DFT results

crystal; system; theory; remark; energy relative to the polar phase [meV per 4-atom cell]
single layer of SnS-type SnS; at +2% strain along the armchair axis with the other axis held, in a form with the polar displacement turned along the zigzag axis, on the polar form's lattice; r²SCAN+rVV10; not checked against measurements; 165.21
monolayer GeS in the SnS structure; at +4% strain along the zigzag axis with the other axis held, in a form with no polar shift, on the polar form's lattice; LDA; not checked against measurements; 80.27
monolayer GeSe in the SnS structure; at +4% strain along the armchair axis with the other axis held, in a form with the polar displacement turned along the zigzag axis, on the polar form's lattice; r²SCAN; not checked against measurements; 923.72
an SnS-type monolayer of SnSe; at -2% biaxial strain, in a form with the cell's two metals shifted opposite ways, on the polar form's lattice; r²SCAN+rVV10; not checked against measurements; 38.70
monolayer SnTe in the SnS structure; at +4% strain along the armchair axis with the other axis held, in a form with the polar displacement turned along the zigzag axis, on the polar form's lattice; r²SCAN; not checked against measurements; 103.53